DFT results

orthorhombic TiNb5 (Cmmm), pressure: 7.5 GPa / r2SCAN / lattice constant a: 4.581 Å / lattice constant b: 13.75 Å / cell parameter along the c axis: 3.258 Å / theoretical density: 8.295 g cm⁻³ / avg. NN distance rNN: 2.790 Å / d_min(Ti–first shell): 2.810 Å
hexagonal CaAuAs (P-6m2), uniaxial strain ε = +1.5% along [1-100] / r2SCAN / lattice constant a: 4.401 Å / cell parameter along the c axis: 4.136 Å / theoretical density: 7.559 g cm⁻³ / avg. NN distance rNN: 2.762 Å / d_min(Au–first shell): 2.522 Å / d_max from Au to its first coordination shell: 2.528 Å